First-principles data

[r²SCAN] amorphous gallium zinc oxide with an atomic Ga:Zn ratio of 2:1, Ga atom (neighbours O at 1.84, 1.85 and 1.97 Å; nearest metal Zn at 2.80 Å; 2.26 Å from the defect) with the most spin in its sphere at an O vacancy (charge +1; the missing O was bonded to 2 Ga and 2 Zn; nearest metals Ga at 2.2 Å, Ga at 2.3 Å, Zn at 2.4 Å, Zn at 2.6 Å and Ga at 3.5 Å) (remark: a learned potential made the glass; this form is never the stable one in HSE06): local s spin magnetization inside the PAW sphere = 0.111 electrons, atomic p spin population (PAW sphere) = 0.106 electrons, d spin density integrated over the atom's PAW sphere = 0.010 electrons
[HSE06 on r2SCAN geometries] amorphous Ga-Zn oxide (Ga:Zn = 1:5), Zn atom (neighbours O at 1.90, 1.93 and 2.00 Å; nearest metal Zn at 2.62 Å; 1.88 Å from the defect) at an O vacancy holding one H (charge 0; as H on metal; the missing O was bonded to 4 Zn; nearest metals Zn at 1.9 Å, Zn at 1.9 Å, Zn at 1.9 Å, Zn at 2.7 Å and Zn at 2.9 Å) (remark: a learned potential made the glass; it may ionize in a larger cell; this form is never the stable one in HSE06): local s spin magnetization inside the PAW sphere = 0.054 electrons, atomic p spin population (PAW sphere) = 0.054 electrons, d spin density integrated over the atom's PAW sphere = 0.013 electrons
[HSE06 on r2SCAN geometries] low-density amorphous InGaZnO₄ (5.53 g/cm³), In atom (neighbours O at 2.03, 2.11, 2.21, 2.24 and 2.27 Å; nearest metal Ga at 2.91 Å; 4.86 Å from the defect) at an O vacancy (charge +1; the missing O was bonded to 1 In, 1 Ga and 1 Zn; nearest metals In at 2.3 Å, Zn at 2.3 Å, Ga at 2.6 Å, Zn at 3.2 Å and Zn at 3.4 Å) (remark: a learned potential made the glass; it may ionize in a larger cell): local s spin magnetization inside the PAW sphere = 0.003 electrons, atomic p spin population (PAW sphere) = 0.001 electrons, d spin density integrated over the atom's PAW sphere = 0.000 electrons
[HSE06 on r2SCAN geometries] amorphous In-Ga-Zn oxide (In:Ga:Zn = 1:1:2), O atom (neighbours Zn at 1.93 Å (which has 4 O), In at 2.09 Å (6 O), In at 2.22 Å (6 O); 3.24 Å from the defect) at an O vacancy (charge +1; the missing O was bonded to 1 In and 2 Zn; nearest metals Zn at 1.9 Å, In at 2.0 Å, Zn at 2.4 Å, Zn at 2.8 Å and In at 3.4 Å) (remark: a learned potential made the glass; this form is never the stable one in HSE06): local s spin magnetization inside the PAW sphere = 0.005 electrons, atomic p spin population (PAW sphere) = 0.056 electrons
[HSE06 on r2SCAN geometries] amorphous gallium zinc oxide with an atomic Ga:Zn ratio of 5:1, O atom (neighbours Ga at 1.85 Å (which has 4 O), Zn at 1.88 Å (4 O), Zn at 1.91 Å (5 O); 5.19 Å from the defect) at an O vacancy holding one H (charge 0; as H on metal; the missing O was bonded to 3 Ga; nearest metals Ga at 1.8 Å, Ga at 1.9 Å, Ga at 2.3 Å, Ga at 2.9 Å and Ga at 3.3 Å) (remark: a learned potential made the glass; this form is never the stable one in HSE06): local s spin magnetization inside the PAW sphere = 0.009 electrons, atomic p spin population (PAW sphere) = 0.072 electrons
[HSE06 on r2SCAN geometries] amorphous indium gallium oxide with an atomic In:Ga ratio of 1:5, In atom (neighbours O at 2.14, 2.16, 2.18, 2.20 and 2.25 Å; nearest metal Ga at 2.96 Å; 2.13 Å from the defect) with the most spin in its sphere at an O vacancy (charge +1; the missing O was bonded to 1 In and 2 Ga; nearest metals Ga at 2.1 Å, In at 2.1 Å, Ga at 2.6 Å, Ga at 2.9 Å and Ga at 3.4 Å) (remark: a learned potential made the glass; it may ionize in a larger cell; this form is never the stable one in HSE06): local s spin magnetization inside the PAW sphere = 0.111 electrons, atomic p spin population (PAW sphere) = 0.040 electrons, d spin density integrated over the atom's PAW sphere = 0.006 electrons
[HSE06 on r2SCAN geometries] amorphous Ga2O3, Ga atom (neighbours O at 1.79, 1.84, 1.87 and 1.87 Å; nearest metal Ga at 2.75 Å; 2.57 Å from the defect) at interstitial H (charge 0; as unbonded H; nearest metals Ga at 2.6 Å, Ga at 2.9 Å, Ga at 2.9 Å, Ga at 2.9 Å and Ga at 3.0 Å) (remark: a learned potential made the glass; the structure isn't a minimum in HSE06; this form is never the stable one in HSE06): local s spin magnetization inside the PAW sphere = -0.002 electrons, atomic p spin population (PAW sphere) = -0.002 electrons, d spin density integrated over the atom's PAW sphere = 0.002 electrons
[r²SCAN] a-InGaZnO (In:Ga:Zn = 1:3:2), O atom (neighbours Ga at 1.85 Å (which has 4 O), Zn at 1.89 Å (4 O), In at 2.16 Å (4 O); 2.81 Å from the defect) at an O vacancy (charge +1; the missing O was bonded to 2 In and 2 Zn; nearest metals In at 2.0 Å, Zn at 2.1 Å, Zn at 2.3 Å, In at 2.8 Å and Zn at 3.2 Å) (remark: a learned potential made the glass; this form is never the stable one in HSE06): local s spin magnetization inside the PAW sphere = 0.012 electrons, atomic p spin population (PAW sphere) = 0.056 electrons
[r²SCAN] amorphous indium zinc oxide with an atomic In:Zn ratio of 1:1, Zn atom (neighbours O at 1.93, 1.95 and 2.06 Å; H at 1.71 Å; nearest metal Zn at 2.82 Å; 1.71 Å from the defect) at an O vacancy holding two H (charge +1; as two H on metals; the missing O was bonded to 2 In and 1 Zn; nearest metals Zn at 1.8 Å, In at 2.1 Å, In at 2.2 Å, In at 3.2 Å and In at 3.4 Å) (remark: a learned potential made the glass; the structure isn't a minimum in HSE06; this form is never the stable one in HSE06): local s spin magnetization inside the PAW sphere = 0.000 electrons, atomic p spin population (PAW sphere) = 0.021 electrons, d spin density integrated over the atom's PAW sphere = 0.047 electrons
[HSE06 on r2SCAN geometries] a-InGaZnO (In:Ga:Zn = 2:1:1), O atom (neighbours In at 2.09 Å (which has 5 O), Ga at 2.11 Å (5 O), In at 2.28 Å (5 O), In at 2.31 Å (6 O); 2.58 Å from the defect) at an O vacancy (charge +1; the missing O was bonded to 3 In and 1 Ga; nearest metals In at 1.9 Å, In at 2.0 Å, Ga at 2.4 Å, In at 2.8 Å and Zn at 3.3 Å) (remark: a learned potential made the glass; it may ionize in a larger cell; this form is never the stable one in HSE06): local s spin magnetization inside the PAW sphere = 0.008 electrons, atomic p spin population (PAW sphere) = 0.043 electrons
[LAK on r2SCAN geometries] a-InGaZnO (In:Ga:Zn = 1:4:1), O atom (neighbours Ga at 1.85 Å (which has 3 O), Ga at 1.85 Å (4 O), Ga at 1.92 Å (5 O); 2.95 Å from the defect) at an O vacancy (charge +1; the missing O was bonded to 1 In and 2 Ga; nearest metals Ga at 1.7 Å, Ga at 2.2 Å, In at 2.5 Å, Ga at 3.1 Å and Ga at 3.4 Å) (remark: a learned potential made the glass; this form is never the stable one in HSE06): local s spin magnetization inside the PAW sphere = 0.008 electrons, atomic p spin population (PAW sphere) = 0.061 electrons
[HSE06 on r2SCAN geometries] amorphous indium zinc oxide with an atomic In:Zn ratio of 1:3, In atom (neighbours O at 2.06, 2.20, 2.20, 2.22 and 2.24 Å; nearest metal Zn at 3.39 Å; 5.4 Å from the defect) at an O vacancy (charge +1; the missing O was bonded to 1 In and 3 Zn; nearest metals In at 1.9 Å, Zn at 2.2 Å, Zn at 2.5 Å, Zn at 2.5 Å and In at 3.3 Å) (remark: a learned potential made the glass; it may ionize in a larger cell; this form is never the stable one in HSE06): local s spin magnetization inside the PAW sphere = 0.003 electrons, atomic p spin population (PAW sphere) = 0.000 electrons, d spin density integrated over the atom's PAW sphere = 0.000 electrons
[r²SCAN] amorphous gallium zinc oxide with an atomic Ga:Zn ratio of 1:1, O atom (neighbours Zn at 1.89 Å (which has 3 O), Ga at 1.92 Å (4 O), Zn at 2.07 Å (4 O); 2.4 Å from the defect) at an O vacancy (charge +1; the missing O was bonded to 1 Ga and 2 Zn; nearest metals Zn at 1.7 Å, Ga at 1.9 Å, Zn at 2.1 Å, Ga at 3.1 Å and Ga at 3.4 Å) (remark: a learned potential made the glass; this form is never the stable one in HSE06): local s spin magnetization inside the PAW sphere = 0.005 electrons, atomic p spin population (PAW sphere) = 0.038 electrons
[r²SCAN] a-InGaZnO (In:Ga:Zn = 5:1:6), O atom (neighbours In at 2.05 Å (which has 3 O), In at 2.10 Å (6 O), In at 2.19 Å (6 O); 3.58 Å from the defect) at an O vacancy holding one H (charge 0; as H on metal; the missing O was bonded to 2 In and 2 Zn; nearest metals In at 2.0 Å, Zn at 2.0 Å, In at 2.2 Å, Zn at 2.7 Å and Ga at 3.6 Å) (remark: a learned potential made the glass; this form is never the stable one in HSE06): local s spin magnetization inside the PAW sphere = 0.004 electrons, atomic p spin population (PAW sphere) = 0.067 electrons
[r²SCAN] a-InGaZnO (In:Ga:Zn = 1:3:6), Zn atom (neighbours O at 1.88, 1.90 and 2.08 Å; H at 1.76 Å; nearest metal Zn at 2.69 Å; 1.76 Å from the defect) at an O vacancy holding two H (charge +1; as two H on metals; the missing O was bonded to 4 Zn; nearest metals Zn at 1.8 Å, Zn at 2.1 Å, Zn at 2.5 Å, Zn at 2.8 Å and Ga at 3.4 Å) (remark: a learned potential made the glass; the structure isn't a minimum in HSE06; this form is never the stable one in HSE06): local s spin magnetization inside the PAW sphere = -0.005 electrons, atomic p spin population (PAW sphere) = 0.006 electrons, d spin density integrated over the atom's PAW sphere = 0.033 electrons
[HSE06 on r2SCAN geometries] amorphous indium gallium oxide with an atomic In:Ga ratio of 1:2, H atom (neighbours In at 1.93 Å (which has 4 O), In at 2.03 Å (4 O); nearest O at 2.77 and 2.79 Å) at an O vacancy holding one H (charge 0; as H on metal; the missing O was bonded to 2 In and 1 Ga; nearest metals In at 1.8 Å, Ga at 1.9 Å, In at 2.4 Å, Ga at 3.2 Å and Ga at 3.3 Å) (remark: a learned potential made the glass; it may ionize in a larger cell; this form is never the stable one in HSE06): local s spin magnetization inside the PAW sphere = 0.042 electrons
[r²SCAN] amorphous In-Ga-Zn oxide (In:Ga:Zn = 3:1:2), In atom (neighbours O at 2.08, 2.14, 2.16, 2.18 and 2.25 Å; nearest metal In at 3.27 Å; 4.51 Å from the defect) at an O vacancy (charge +1; the missing O was bonded to 2 In and 1 Ga; nearest metals In at 1.9 Å, In at 2.1 Å, Ga at 2.3 Å, In at 3.3 Å and In at 3.7 Å) (remark: a learned potential made the glass; it may ionize in a larger cell; this form is never the stable one in HSE06): local s spin magnetization inside the PAW sphere = 0.005 electrons, atomic p spin population (PAW sphere) = 0.002 electrons, d spin density integrated over the atom's PAW sphere = 0.001 electrons
[HSE06 on r2SCAN geometries] a-InGaZnO (In:Ga:Zn = 5:1:3), O atom (neighbours Zn at 1.96 Å (which has 4 O), In at 2.09 Å (6 O), In at 2.17 Å (3 O), In at 2.55 Å (6 O); 4.23 Å from the defect) at an O vacancy holding one H (charge 0; as H on metal; the missing O was bonded to 2 In, 1 Ga and 1 Zn; nearest metals Ga at 2.0 Å, In at 2.1 Å, In at 2.2 Å, Zn at 2.4 Å and In at 3.4 Å) (remark: a learned potential made the glass; this form is never the stable one in HSE06): local s spin magnetization inside the PAW sphere = 0.004 electrons, atomic p spin population (PAW sphere) = 0.053 electrons
[r²SCAN] amorphous In-Zn oxide (In:Zn = 1:2), In atom (neighbours O at 2.05, 2.05, 2.14, 2.19 and 2.35 Å; nearest metal Zn at 2.84 Å; 4.97 Å from the defect) at an O vacancy holding one H (charge 0; as H on metal; the missing O was bonded to 1 In and 3 Zn; nearest metals In at 1.9 Å, Zn at 1.9 Å, In at 2.4 Å, In at 2.6 Å and Zn at 3.2 Å) (remark: a learned potential made the glass; it may ionize in a larger cell; this form is never the stable one in HSE06): local s spin magnetization inside the PAW sphere = 0.001 electrons, atomic p spin population (PAW sphere) = 0.001 electrons, d spin density integrated over the atom's PAW sphere = 0.000 electrons
[r²SCAN] amorphous gallium zinc oxide with an atomic Ga:Zn ratio of 1:2, Ga atom (neighbours O at 1.86, 1.89, 2.01 and 2.07 Å; nearest metal Zn at 2.84 Å; 1.97 Å from the defect) with the most spin in its sphere at an O vacancy (charge +1; the missing O was bonded to 1 Ga and 3 Zn; nearest metals Ga at 2.0 Å, Zn at 2.1 Å, Zn at 2.3 Å, Zn at 2.4 Å and Zn at 3.5 Å) (remark: a learned potential made the glass; this form is never the stable one in HSE06): local s spin magnetization inside the PAW sphere = 0.078 electrons, atomic p spin population (PAW sphere) = 0.067 electrons, d spin density integrated over the atom's PAW sphere = 0.005 electrons
[HSE06 on r2SCAN geometries] a-InGaZnO (In:Ga:Zn = 4:2:3), O atom (neighbours Zn at 1.97 Å (which has 4 O), Zn at 1.98 Å (4 O), In at 2.14 Å (5 O), In at 2.22 Å (5 O); 2.64 Å from the defect) at interstitial H (charge 0; as H on metal; nearest metals Zn at 1.7 Å, In at 2.4 Å, Zn at 3.0 Å, In at 3.2 Å and Zn at 3.2 Å) (remark: a learned potential made the glass; the structure isn't a minimum in HSE06; this form is never the stable one in HSE06): local s spin magnetization inside the PAW sphere = 0.003 electrons, atomic p spin population (PAW sphere) = 0.060 electrons
[r²SCAN] amorphous indium gallium oxide with an atomic In:Ga ratio of 3:1, In atom (neighbours O at 2.02, 2.03, 2.04 and 2.06 Å; nearest metal Ga at 3.42 Å; 2.32 Å from the defect) at an O vacancy (charge +1; the missing O was bonded to 2 In and 1 Ga; nearest metals Ga at 2.0 Å, In at 2.3 Å, In at 2.4 Å, Ga at 2.9 Å and In at 3.5 Å) (remark: a learned potential made the glass; it may ionize in a larger cell; this form is never the stable one in HSE06): local s spin magnetization inside the PAW sphere = 0.006 electrons, atomic p spin population (PAW sphere) = 0.003 electrons, d spin density integrated over the atom's PAW sphere = 0.002 electrons